Compound; Symmetry; System; Method; Remark; Result
Os; P63/mmc, hexagonal; stretched along [10-10], otherwise unconstrained; r2SCAN; -; "volume change (at 1% tensile strain) 0.6 %; volume change (at 2.5% tensile strain) 1.4 %; volume change (at 5% tensile strain) 2.9 %; volume change (at 7.5% tensile strain) 4.4 %; volume change (at 10% tensile strain) 5.9 %; volume change (at 12.5% tensile strain) 7.3 %"
AlN; P63mc, hexagonal; ordered alloy formed by replacing 1 out of every 8 N atoms with Bi, hexagonal wurtzite, P3m1-symmetric Al8N7Bi cell with no net charge, stretched along [0001], free of lateral and shear stress; r2SCAN; -; volume change (at 10% tensile strain) 6.6 %
Pd; Fm-3m, cubic; stretched along [100], otherwise unconstrained; r2SCAN; a lower, probably false magnetic state was set aside; "volume change (at 1% tensile strain) 0.1 %; volume change (at 2.5% tensile strain) 0.4 %; volume change (at 5% tensile strain) 0.8 %"
Ti2AlC; P63/mmc; MAX-phase structure, in shear on (0001) along [2-1-10], other stresses relaxed; r2SCAN; -; "volume change (at 1.4% shear strain) 0.0 %; volume change (at 3.5% shear strain) 0.1 %; volume change (at 7% shear strain) 0.4 %; volume change (at 10.5% shear strain) 0.8 %; volume change (at 12.2% shear strain) 1.1 %; volume change (at 14% shear strain) 1.4 %"